Calculations on a (0001)-oriented hcp Sn surface (space group P6₃/mmc, #194) (5.3 Å film) with HSE06 yield a density of states N(E) averaged over approximately EF ± 0.2 eV of 0.372 states/eV per atom.